When huntite-type YGa3(BO3)4 is calculated with DFT (r2SCAN), the high-frequency dielectric constant ε_∞ is 3.33, the frequency of the lowest-lying optic mode at the zone centre is 42 cm-1 and the maximum phonon frequency ω_max at Γ (with NAC) is 1445 cm-1.

When wurtzite GeSi [P63mc] is calculated with HSE06+D3, the high-frequency dielectric constant ε_∞ is 11.84, the frequency of the lowest-lying optic mode at the zone centre is 73 cm-1 and the maximum phonon frequency ω_max at Γ (with NAC) is 432 cm-1.